DFT results

Crystal	Case	Theory	Remark	Saddle-point energy relative to the isolated reactants [eV]	Activation barrier relative to the adsorbed state [eV]	ΔETS = ETS(with inhibitor) − ETS(without inhibitor), best site on each surface [eV]
a-SiO2 with a surface OH coverage of 4.1 per nm²	reaction O-H* + MoCl5 → O-MoCl4* + HCl at a full inhibitor layer of ethanol (bound by EtOH + OH* → C2H5O* + H2O; 3.4 per nm²), less one molecule per cell,, supercell area of 1.45 nm²	HSE06-D3(BJ)//r2SCAN+rVV10	not checked against measurements; from a constrained structure, not a true saddle; one patch of a glass that a learned potential made; the slab has a lower form	-0.39	0.73	0.12